Calculated properties

compound	case	method	remark	ionisation energy of occupied level 6, counted from the highest, degenerate levels grouped [eV]	ionisation energy of occupied level 7, counted from the highest, degenerate levels grouped [eV]
gaseous O3	name: ozone	G0W0@ωB97X-D3(BJ)//ωB97X-D3(BJ)	not checked against measurements; spin-contaminated	25.4	33.2
gaseous HOCl	name: hypochlorous acid	G0W0@ωB97X-D3(BJ)//ωB97X-D3(BJ)	not checked against measurements	25.5	33.5